Calculated properties

Compound, Symmetry, Functional, Remark, net magnetization [Bohr magnetons per atom]
Hf2N2Po, P4_2/nmc, r2SCANh, -, 0.00
Y3NpGe3 (yttrium neptunium germanide), R3c, DFT (r2SCAN), the magnetic order is undecided, 0.57
Nd2SmTaN4 (neodymium samarium tantalum nitride), C2/c, DFT-PBEsol, 4f moments left out, 0.00
Mn3Po(SeO3)8, P-1, hybrid DFT (HSE06), the magnetic order is undecided, 0.08
Ni17Ti6Ge4Si3, I4/mmm, DFT (r2SCAN), -, 0.00
BPH, P3m1, DFT (r2SCAN), -, 0.00
Y2Mg2O5 (yttrium magnesium oxide), Pnnm, r2SCAN+U, -, 0.00
Pa4N6Te, I4/mmm, DFT (r2SCAN), -, 0.00
Mo3InSeS2, Pm, r2SCAN+rVV10, -, 0.00
MnV2F12, R-3, r2SCAN+U+rVV10, the magnetic order is undecided, 0.33
spinel magnesium indium selenide, -, r2SCAN+rVV10, -, 0.00
Ag47BiS24 (silver bismuth sulfide), Amm2, r2SCANh, -, 0.00
GaNaSi2N4, I-4, hybrid DFT (HSE06), -, 0.00
VW2O6 (vanadium tungsten oxide), P4_2/mnm, DFT (r2SCAN), -, 0.00
Ti9Ir7N2 (titanium iridium nitride), Pm-3m, DFT (r2SCAN), the magnetic order is undecided, 0.11
W10Ge10Si9, C2/m, DFT (r2SCAN), -, 0.00
Ti-Hg-Zn compound Ti4Hg2Zn3, I4/mmm, DFT (r2SCAN), the magnetic order is undecided, 0.00
ThSnN (thorium tin nitride), P4/nmm, DFT (r2SCAN), -, 0.00
chalcopyrite LiInS2, I-42d, r2SCAN+rVV10, -, 0.00
Cs4MgCl6 (cesium magnesium chloride), R-3c, r2SCAN+rVV10, -, 0.00
NaZr6C2, P-3m1, DFT (r2SCAN), the magnetic order is undecided, 0.05
MgPS3F, R-3, r2SCAN+rVV10, -, 0.00
Tl2MoO6, P321, DFT (r2SCAN), -, 0.00
CuZr2Si2AsTe, P4/nmm, r2SCAN+rVV10, -, 0.00
Mg-Ti-Pd compound Mg2Ti3Pd23, R-3m, DFT (r2SCAN), -, 0.00
NdMg35B72 (neodymium magnesium boride), P6/mmm, DFT (r2SCAN), 4f moments left out, 0.00
B4SbAs3, Pmn2_1, hybrid DFT (HSE06), -, 0.00
Ru2SnP2, I4/mmm, r2SCAN+rVV10, -, 0.00
Pa-Pt compound Pa3Pt, P4_2/mcm, DFT (r2SCAN), -, 0.32
Fe-Co-Pt compound FeCo4Pt4, C2/m, DFT (r2SCAN), -, 1.36
Sc6Ni13Pt3Si7 (scandium nickel platinum silicide), R3m, DFT (r2SCAN), -, 0.00
CuZr2N2S2, P2/m, DFT-PBEsol, -, 0.00